Calculations on Si: the Si(001) surface with 3 Ge and 1 Si added, structure 437f9e with PBEsol yield an energy from the start of -1.28 eV.

Calculations on HfO2: the (−111) surface of monoclinic HfO2 with 1 Cl, 1 O and 3 H added, structure 59a411 with DFT (r2SCAN) yield an energy from the start of -5.39 eV.